[DFT (r2SCAN)] TiCo₂Al(100) slab (space group Imm2), t_film = 9.2 Å (remark: doubtful: a missing or small moment may come from starting with too little spin, or none): N(E) within ~0.2 eV of EF = 0.935 states/eV per atom
[hybrid DFT (HSE06)] Ba₃TiSn₂O₉ (space group P3̄m1), point defect Ga_{Sn}, 1/4 substitution: calculated maximum bandgap in the neighbourhood of the Fermi energy = 4.293 eV, calculated ε(lowest unoccupied) − ε(highest occupied) = 0.000 eV
[hybrid DFT (HSE06)] Hf6C3N2O (space group C2/m): N(E) within ~0.4 eV of EF = 0.187 states/eV per atom
[hybrid DFT (HSE06)] TlNiO₃(100) slab (space group Pnma), t_film = 8.0 Å (remark: doubtful): E_vac − E_CBM = 6.34 eV